Computed values

Compound; Symmetry; System; Theory; Total magnetic moment per atom [μ_B/atom]
Ti2AuAg3; No. 99; lattice fixed to that of Sc2AuAg3; mBEEF; 0.30